Calculated properties

When a Tc-on-Mg substitution in magnesium oxide (MgO) (net spin 2 μB at charge +1 and 1 μB at charge 0) is calculated with DD-r²SCAN (remark: the carrier changes its orbital on the way; such barriers missed their lab check, and real ones can be far lower), the Marcus capture barrier (electron capture at charge +1) is 0.88 eV. When a Ge-on-La substitution in A-type lanthanum oxide (net spin 0 μB at charge +1 and 1 μB at charge 0) is calculated with HSE06 (remark: one charge is never the lowest (negative U); the host also self-traps holes; from an extrapolated curve; such barriers missed their lab check, and real ones can be far lower), the Marcus capture barrier (hole capture at charge 0) is 0.69 eV. We ran HSE06 on a C-on-O substitution paired with a K interstitial in α-quartz silica (net spin 2 μB at charge +1 and 1 μB at charge 0, in a metastable form at charge +1) (remark: a lower electronic state was found; one vibration describes it poorly; such barriers missed their lab check, and real ones can be far lower) and found that its Marcus capture barrier (electron capture at charge +1) is 2.40 eV, its classical capture barrier from the configuration-coordinate curves (hole capture at charge 0) is 0.04 eV and its Marcus capture barrier (hole capture at charge 0) is 0.03 eV. When a H interstitial in 2H-molybdenum disulfide (net spin 1 μB at charge 0 and 0 μB at charge -1) is calculated with HSE06 (remark: such barriers missed their lab check, and real ones can be far lower), the Marcus capture barrier (electron capture at charge 0) is 0.01 eV and the Marcus capture barrier (hole capture at charge -1) is 2.28 eV. We ran HSE06 on a Na-on-Al substitution in sapphire (alumina) (net spin 2 μB at charge 0 and 1 μB at charge -1) (remark: the carrier changes its orbital on the way; such barriers missed their lab check, and real ones can be far lower) and found that its Marcus capture barrier (hole capture at charge -1) is 0.00 eV. When a Fe-on-Ga substitution paired with a H interstitial in monoclinic gallium oxide (on the Ga site with 6 O neighbours at a mean 2.00 Å, net spin 4 μB at charge +2 and 5 μB at charge +1) is calculated with r2SCAN (remark: the pair isn't bound at some charges; from an extrapolated curve; such barriers missed their lab check, and real ones can be far lower), the Marcus capture barrier (electron capture at charge +2) is 0.83 eV. We ran DD-r²SCAN on an Os-on-Ga substitution in gallium phosphide (GaP) (net spin 1 μB at charge 0 and 2 μB at charge -1) (remark: the spin is unsure; such barriers missed their lab check, and real ones can be far lower) and found that its Marcus capture barrier (electron capture at charge 0) is 0.59 eV. When N on C's site next to a vacancy of C in 4H-SiC (P63mc) (on the hexagonal site of C and the quasi-cubic site of C, net spin 1 μB at charge +2 and 0 μB at charge +1) is calculated with HISS (remark: a lower electronic state was found; the pair isn't bound at some charges; other motions may carry the capture; the carrier changes its orbital on the way; such barriers missed their lab check, and real ones can be far lower), the Marcus capture barrier (electron capture at charge +2) is 0.36 eV. We ran r2SCAN on a Co-on-Zn substitution in zinc telluride (ZnTe) (net spin 3 μB at charge 0 and 2 μB at charge -1) (remark: such barriers missed their lab check, and real ones can be far lower) and found that its Marcus capture barrier (electron capture at charge 0) is 0.36 eV, its classical capture barrier from the configuration-coordinate curves (hole capture at charge -1) is 1.92 eV and its Marcus capture barrier (hole capture at charge -1) is 1.73 eV. When an Os-on-Ti substitution in rutile titanium dioxide (P4₂/mnm) (net spin 2 μB at charge +2 and 3 μB at charge +1) is calculated with r2SCAN (remark: depends on the cell's size; the host also self-traps holes; such barriers missed their lab check, and real ones can be far lower), the Marcus capture barrier (hole capture at charge +1) is 0.01 eV. We ran HSE06 on an Au-on-Zr substitution in monoclinic zirconia (net spin 1 μB at charge -2 and 0 μB at charge -3, in a metastable form at charge -3) (remark: the host also self-traps holes; such barriers missed their lab check, and real ones can be far lower) and found that its Marcus capture barrier (hole capture at charge -3) is 0.91 eV. When Au on Si's site next to interstitial Si in diamond cubic Si (Fd-3m) (net spin 1 μB at charge 0 and 0 μB at charge -1, in a metastable form at charge 0) is calculated with HSE06 (remark: it has rearranged away from the named sites; one charge is never the lowest (negative U); other motions may carry the capture; the carrier changes its orbital on the way; one vibration describes it poorly; such barriers missed their lab check, and real ones can be far lower), the Marcus capture barrier (hole capture at charge -1) is 0.05 eV. When a Zn-on-In substitution paired with a H interstitial in bixbyite indium oxide (on the In site with 6 O neighbours at a mean 2.19 Å, net spin 1 μB at charge +1 and 0 μB at charge 0, in a metastable form at charge 0) is calculated with DD-r²SCAN (remark: the carrier changes its orbital on the way; the host also self-traps holes; such barriers missed their lab check, and real ones can be far lower), the Marcus capture barrier (hole capture at charge 0) is 0.00 eV. We ran HSE06 on Al on Hf's site in HfZrO4 (Pc) (net spin 1 μB at charge 0 and 0 μB at charge -1) (remark: the same atoms are lower as another defect; from an extrapolated curve; such barriers missed their lab check, and real ones can be far lower) and found that its Marcus capture barrier (electron capture at charge 0) is 1.82 eV. When a Si-on-As substitution paired with a Ga vacancy in gallium arsenide (GaAs) (net spin 0 μB at charge 0 and 1 μB at charge -1) is calculated with DD-r²SCAN (remark: it has rearranged away from the named sites; the same atoms are lower as another defect; one charge is never the lowest (negative U); one vibration describes it poorly; from an extrapolated curve; such barriers missed their lab check, and real ones can be far lower), the Marcus capture barrier (electron capture at charge 0) is 0.02 eV and the Marcus capture barrier (hole capture at charge -1) is 0.01 eV.